DFT results

bare Ge(100) in the p(2×2) buckled-dimer reconstruction, C atom (in C5H5; bonded to H and 2 C; C-C 1.41 to 1.45 Å; one of 2 alike) of the adsorbed product of the step MgCp2 → Mg(C5H5)* + C5H5*, surface coverage 0.78 nm⁻² by HSE06 ΔSCF on r2SCAN+rVV10 geometries (remark: not checked against measurements; the product may have lower forms) -> C 1s core-level shift with respect to C bound to H, 2 C and Mg in gas-phase magnesocene -0.62 eV
Mo(110)-(2×1) with 0.5 ML of O in threefold hollow sites, C atom (in C8H24N4Ta; bonded to 3 H and N; one of 8 alike) of reacted Ta(NMe2)5 (split into C8H24N4Ta (on Mo and O) and C2H6N (on Mo)), surface coverage 0.89 nm⁻² by RPBE ΔSCF on r2SCAN+rVV10 geometries (remark: not checked against measurements; other products may be lower) -> C 1s BE shift (adsorbate-free surface WF added, ref. C bonded to 3 H and N in PDMAT gas) -0.26 eV
(2×2)-O/Ru(0001) (0.25 ML, hcp hollow), C atom (bonded to 3 H and Si; one of 3 alike) of intact adsorbed SiMe3(OH), surface coverage 0.99 nm⁻² by PBEsol ΔSCF on r2SCAN+rVV10 geometries (remark: not checked against measurements; the hole is probably overscreened in this small cell) -> core-level C 1s binding-energy shift (relative to C bonded to 3 H and Si in gaseous SiMe3(OH), after adding the adsorbate-free surface's work function) -0.62 eV
pristine AlN (101̄0) facet, C atom (bonded to H, 2 C and Ru; one of 5 alike) of adsorbed RuCp2 (with a ligand detached from its metal), surface coverage 1.08 nm⁻² by PBEsol ΔSCF on r2SCAN+rVV10 geometries (remark: not checked against measurements; partly dissociated, with a bond stretched by over 18%) -> core-level C 1s binding-energy shift (relative to C bonded to H, 2 C and Ru in gaseous RuCp2) 0.55 eV
pristine GaAs (110) facet, C atom (in C4H10Ga; bonded to 3 H and C; one of 2 alike) of reacted GaEt3 (split into C4H10Ga (on As) and C2H5 (on Ga)), surface coverage 0.74 nm⁻² by r2SCAN ΔSCF on r2SCAN+rVV10 geometries (remark: not checked against measurements; other products may be lower) -> C 1s BE shift from TEGa vapor (reference atom: C bonded to 3 H and C) -0.85 eV, initial-state part of the C 1s shift (relative to C bonded to 3 H and C in gaseous GaEt3) 0.82 eV, final-state contribution to the C 1s core-level binding-energy shift relative to C bonded to 3 H and C in gas-phase GaEt3 -1.67 eV
hydroxylated monoclinic HfO₂ (1̄11) facet with 2.3 terminal OH and 2.3 μ-OH groups per nm², C atom (in C8H11O2Si; bonded to H and 2 C; one of 5 alike) of the adsorbed product of the step O-H* + SiPh(OMe)3 → O-SiPh(OMe)2* + MeOH, surface coverage 0.76 nm⁻² by PBEsol ΔSCF on r2SCAN+rVV10 geometries (remark: not checked against measurements; the product may have lower forms) -> core-level C 1s binding-energy shift (relative to C bonded to H and 2 C in gaseous SiPh(OMe)3, a mean over 2 such atoms) -0.57 eV
fluorinated wurtzite-phase ZnO(101̄0) carrying 11.9 F/nm², C atom (bonded to H and 2 O) of intact adsorbed HCOOH, surface coverage 0.75 nm⁻² by PBEsol ΔSCF on r2SCAN+rVV10 geometries (remark: not checked against measurements; the surface is metastable, as it has a lower form; at best metastable, as a reacted form is lower; less sure, as electrons probably drifted into a level that the hole pulls down) -> C 1s XPS peak shift on the binding-energy scale (zero at C bonded to H and 2 O in gas-phase HCOOH) -0.25 eV
4H-SiC(0001) slab with one H atom bonded to each top-layer Si atom, C atom (in C6H18HfN3; bonded to 3 H and N; one of 6 alike) of the adsorbed product of the step Si-H* + Hf(NMe2)4 → Si-Hf(NMe2)3* + HNMe2, surface coverage 1.02 nm⁻² by r2SCAN ΔSCF on r2SCAN+rVV10 geometries (remark: not checked against measurements; the product may have lower forms) -> C 1s CLS referenced to C bonded to 3 H and N in free Hf(NMe2)4, average of 8 like atoms 0.04 eV, initial-state term of the C 1s BE shift, ref. C bonded to 3 H and N in gaseous Hf(NMe2)4 (average of 8 such atoms) 1.09 eV, screening (final-state) component of the C 1s XPS shift relative to the 8-atom average for C bonded to 3 H and N in free Hf[N(CH3)2]4 molecules -1.05 eV
amorphous Al2O3 with 7.2 OH per nm², C atom (bonded to 3 H and O; C-O 1.44 Å) of intact adsorbed SiPh(OMe)3, coverage 0.45 per nm² by PBEsol ΔSCF on r2SCAN+rVV10 geometries (remark: not checked against measurements; one small patch, and a learned potential made the glass; the surface is metastable, as it has a lower form) -> core-level C 1s binding-energy shift (relative to C bonded to 3 H and O in gaseous SiPh(OMe)3, 1.42 Å from its heavy neighbour) -0.25 eV
bare Si(100) in the p(2×2) buckled-dimer reconstruction, C atom (bonded to 2 H, N and C; C-N 1.50 Å, C-C 1.52 Å; one of 2 alike) of intact adsorbed Hf(NEtMe)4, surface coverage 0.42 nm⁻² by r2SCAN ΔSCF on r2SCAN+rVV10 geometries (remark: not checked against measurements) -> C 1s BE shift from C with 2 H, N and C as bonded neighbors in TEMAH vapor 0.08 eV, initial-state core-level binding-energy shift of C 1s relative to C bonded to 2 H, N and C in TEMAH gas 1.74 eV, final-state part of the C 1s CLS vs. C bonded to 2 H, N and C in gas-phase TEMAH -1.66 eV
NH₂- and NH-covered beta-phase Si₃N₄(0001) (6.0 and 6.0 per nm², respectively), C atom (in C5H7O2, which has no bond to the surface; bonded to O and 2 C; one of 2 alike) of reacted acetylacetone (enol) (split into C5H7O2 (with no bond to the surface) and H (on N)), surface coverage 0.67 nm⁻² by HSE06 ΔSCF on r2SCAN+rVV10 geometries (remark: not checked against measurements; other products may be lower) -> carbon 1s core-level binding-energy shift relative to C bonded to O and 2 C in gaseous Hacac, C-O 1.25 Å, C-C 1.43 to 1.50 Å -2.43 eV
α-cristobalite SiO2(101) with 4.9 single silanols per nm², C atom (in C3H8O3V; bonded to H, O and 2 C) of the adsorbed product of the step O-VO(OiPr)2* + H2O → O-VO(OH)(OiPr)* + iPrOH (earlier: VO(OiPr)3 binds at O-H and loses OiPr as iPrOH), coverage 0.61 per nm² by PBEsol ΔSCF on r2SCAN+rVV10 geometries (remark: not checked against measurements; the product may have lower forms) -> core-level C 1s binding-energy shift (relative to C bonded to H, O and 2 C in gaseous VO(OiPr)3) 0.18 eV
surface-hydroxylated bixbyite-structured In₂O₃(111) bearing 3.4 bridge-bonded OH per nm², C atom (in C4H12NSi; bonded to 3 H and C; one of 2 alike) of the adsorbed product of the step O-H* + SiH2(NEt2)2 → O-SiH2(NEt2)* + HNEt2, surface coverage 0.56 nm⁻² by PBEsol ΔSCF on r2SCAN+rVV10 geometries (remark: not checked against measurements; the product may have lower forms) -> ΔBE(C 1s) relative to the C bonded to 3 H and C in gaseous bis(diethylamino)silane -1.15 eV
distorted cubic TaN(100) without adsorbates, C atom (bonded to 3 H and N; one of 6 alike) of intact adsorbed ZrCp(NMe2)3, surface coverage 0.65 nm⁻² by r2SCAN ΔSCF on r2SCAN+rVV10 geometries (remark: not checked against measurements; the thin slab distorts; the surface is metastable, as it has a lower form; the slab is probably too thin, so it may be 0.4 eV off) -> C 1s BE shift (adsorbate-free surface WF added, ref. C bonded to 3 H and N in ZrCp(NMe2)3 gas) -1.39 eV, initial-state part of the C 1s shift (relative to C bonded to 3 H and N in gaseous ZrCp(NMe2)3, after adding the adsorbate-free surface's work function) 0.95 eV, final-state (screening) part of the C 1s shift (relative to C bonded to 3 H and N in gaseous ZrCp(NMe2)3, after adding the adsorbate-free surface's work function) -2.34 eV
bare Pnma-NiSi(010) (shortest cell edge along b), C atom (bonded to 3 H and N; C-N 1.48 Å; one of 2 alike) of intact adsorbed Ta(NMe2)5, surface coverage 0.44 nm⁻² by PBEsol ΔSCF on r2SCAN+rVV10 geometries (remark: not checked against measurements; the thin slab distorts; the surface is metastable, as it has a lower form; at best metastable, as a reacted form is lower) -> C 1s BE shift (adsorbate-free surface WF added, ref. C bonded to 3 H and N in PDMAT gas) -0.40 eV
clean Ta(110), C atom (in C5H5Ru; bonded to H, 2 C and Ru; one of 5 alike) of the adsorbed product of the step RuCp2 → Ru(C5H5)* + C5H5*, surface coverage 0.81 nm⁻² by PBEsol ΔSCF on r2SCAN+rVV10 geometries (remark: not checked against measurements; the product may have lower forms) -> C 1s core-level shift relative to C bonded to H, 2 C and Ru in gas-phase RuCp2 (adsorbate-free surface's work function added) -0.99 eV
nitrided SiO₂/4H-SiC (polar faces), C atom (bonded to 4 Si at 1.79 to 1.86 Å; 2.7 Å from the defect's centre; 1.6 Å into the 4H-SiC from the interface at the Si face (0001) of 4H-SiC) at interstitial H (charge 0; spin moment 1 μB; 1.1 Å into the amorphous SiO2 from the interface at the Si face (0001) of 4H-SiC) in a stack by r2SCAN ΔSCF on HSE06 geometries (remark: atoms' shifts narrowly missed their lab check; one small model of the interface; the mean of any spin-split line) -> C 1s binding energy minus its average over interior sites of the 4H-SiC without the defect -0.72 eV
pristine MgO (100) facet, C atom (in C5HF6O2; bonded to O and 2 C; one of 2 alike) of reacted hexafluoroacetylacetone (enol) (split into C5HF6O2 (on Mg) and H (on O)), surface coverage 0.71 nm⁻² by HSE06 ΔSCF on r2SCAN+rVV10 geometries (remark: not checked against measurements; other products may be lower; less sure, as electrons probably drifted into a level that the hole pulls down) -> core-level C 1s binding-energy shift (relative to C bonded to O and 2 C in gaseous Hhfac, a mean over 2 such atoms) -2.11 eV
pristine NiAl (110) facet, C atom (bonded to 2 H, N and C) of intact adsorbed EtNH2, surface coverage 1.08 nm⁻² by RPBE ΔSCF on r2SCAN+rVV10 geometries (remark: not checked against measurements; the hole is probably overscreened in this small cell) -> core-level C 1s binding-energy shift (relative to C bonded to 2 H, N and C in gaseous EtNH2, after adding the adsorbate-free surface's work function) -0.55 eV
C (Fd3̄m, no. 227), (Be_C + Al_C) complex, charge -1, atom: C with 3 C at 1.51 to 1.52 Å and 1 Al at 1.86 Å, 1.9 Å from the defect by PBEsol ΔSCF on r2SCAN geometries (remark: such values missed their lab check; one k-point can split like atoms by about 0.3 eV) -> C 1s BE shift vs. pristine crystal -3.03 eV
hydroxylated anatase TiO₂(001) at a terminal OH coverage of 4.7 nm⁻², C atom (bonded to 2 H, O and C) of intact adsorbed BuOH, surface coverage 0.78 nm⁻² by HSE06 ΔSCF on r2SCAN+rVV10 geometries (remark: not checked against measurements; the real surface's full reconstruction is left out) -> core-level C 1s binding-energy shift (relative to C bonded to 2 H, O and C in gaseous BuOH) 0.07 eV
fluorinated bixbyite-type Y₂O₃(111) with 3.1 F atoms/nm² in bridge sites, C atom (in C5HF6O2; bonded to 3 F and C; C-F 1.33 to 1.35 Å, C-C 1.54 Å) of reacted hexafluoroacetylacetone (enol) (split into C5HF6O2 (on Y) and H (on O)), surface coverage 0.52 nm⁻² by PBEsol ΔSCF on r2SCAN+rVV10 geometries (remark: not checked against measurements; other products may be lower; less sure, as electrons probably drifted into a level that the hole pulls down) -> C 1s core-level shift with respect to the C atom of gaseous hexafluoroacetylacetone that is bonded to 3 F and C and lies 1.34, 1.34, 1.34 and 1.52 Å from its heavy neighbours -1.67 eV
bare Cu2O(111), C atom (bonded to 3 H and C) of intact adsorbed EtSH, coverage 0.81 per nm² by HSE06 ΔSCF on r2SCAN+rVV10 geometries (remark: not checked against measurements; another termination may be more stable; the surface is metastable, as it has a lower form) -> Eb(C 1s) − Eb(1s of C bonded to 3 H and C in gaseous EtSH) -0.35 eV
bare W(110), C atom (bonded to 3 H and Al) of intact adsorbed AlMe2Cl, coverage 0.88 per nm² by RPBE ΔSCF on r2SCAN+rVV10 geometries (remark: not checked against measurements; at best metastable, as a reacted form is lower) -> ΔBE(C 1s) vs. C bonded to 3 H and Al in AlMe2Cl(g) (adsorbate-free surface work function added) -1.99 eV
bare β-Ga2O3(010), C atom (bonded to H and 2 C; one of 4 alike) of intact adsorbed HfCp(NMe2)3, coverage 0.73 per nm² by PBEsol ΔSCF on r2SCAN+rVV10 geometries (remark: not checked against measurements; the surface is metastable, as it has a lower form; partly dissociated, with a bond stretched by over 18%; a bond of the surface opens) -> C 1s binding energy shift relative to C bonded to H, 2 C and Hf in gas-phase HfCp(NMe2)3 -0.62 eV
uncovered (100) face of Si₀.₅Ge₀.₅, reconstructed into asymmetric dimers with primitive (2×2) periodicity, C atom (in C2H6N; bonded to 3 H and N; one of 2 alike) of reacted Sn(NMe2)4 (split into C6H18N3Sn (on Ge and Si) and C2H6N (on Si)), surface coverage 0.82 nm⁻² by HSE06 ΔSCF on r2SCAN+rVV10 geometries (remark: not checked against measurements; one random arrangement of the alloy; other products may be lower) -> shift in C 1s binding energy from that of C bonded to 3 H and N in tetrakis(dimethylamido)tin(IV) vapour -0.65 eV
clean Pt(111), C atom (in C12H9Co2O6; bonded to 4 C) of reacted dicobalt hexacarbonyl tert-butylacetylene (split into C12H9Co2O6 (on Pt) and H (on Pt)), surface coverage 0.94 nm⁻² by PBEsol ΔSCF on r2SCAN+rVV10 geometries (remark: not checked against measurements; other products may be lower) -> core-level C 1s binding-energy shift (relative to C bonded to 4 C in gaseous CCTBA, after adding the adsorbate-free surface's work function) -1.05 eV
hydroxylated hexagonal La₂O₃(0001) (10.0 OH/nm²), C atom (in C9H24HfN3; bonded to 2 H, N and C; one of 3 alike) of the adsorbed product of the step O-H* + Hf(NEtMe)4 → O-Hf(NEtMe)3* + HNEtMe, surface coverage 0.83 nm⁻² by PBEsol ΔSCF on r2SCAN+rVV10 geometries (remark: not checked against measurements; one of several forms of this termination; the surface is metastable, as it has a lower form; the product may have lower forms; a little less sure, as it converged slowly) -> C 1s BE shift from C with 2 H, N and C as bonded neighbors in TEMAH vapor -1.47 eV
pristine In₀.₅Ga₀.₅As (110) facet, C atom (bonded to H and 2 C) of intact adsorbed hexafluoroacetylacetone (enol), surface coverage 0.69 nm⁻² by HSE06 ΔSCF on r2SCAN+rVV10 geometries (remark: not checked against measurements; the alloy is an ordered stand-in) -> C 1s core-level shift relative to C bonded to H and 2 C in gas-phase Hhfac -2.63 eV
amorphous Si2N2O with 1.7 NH2, 3.4 OH and 3.4 NH per nm², C atom (bonded to O and 2 C, and to N of the surface) of intact adsorbed acetone, coverage 0.85 per nm² by PBEsol ΔSCF on r2SCAN+rVV10 geometries (remark: not checked against measurements; one small patch, and a learned potential made the glass; the surface is metastable, as it has a lower form) -> core-level C 1s binding-energy shift (relative to C bonded to O and 2 C in gaseous acetone) -1.00 eV
O-covered Ir(111) (0.25 ML, fcc sites, 2×2), C atom (in C4CrO4; bonded to O and Cr, and to 2 Ir of the surface) of reacted Cr(CO)6 (split into C4CrO4 (on Ir), CO2 (with O from the slab, with no bond to the surface) and CO (on Ir)), surface coverage 0.98 nm⁻² by PBEsol ΔSCF on r2SCAN+rVV10 geometries (remark: not checked against measurements; other products may be lower) -> C 1s BE shift (adsorbate-free surface WF added, ref. C bound to O and Cr in Cr(CO)₆ gas) -2.04 eV
clean Co(0001), C atom (bonded to H and 2 C, and to 2 Co of the surface) of intact adsorbed MgCp2, surface coverage 1.19 nm⁻² by PBEsol ΔSCF on r2SCAN+rVV10 geometries (remark: not checked against measurements; partly dissociated, with a bond stretched by over 18%; at best metastable, as a reacted form is lower) -> core-level C 1s binding-energy shift (relative to C bonded to H, 2 C and Mg in gaseous MgCp2, after adding the adsorbate-free surface's work function) -0.26 eV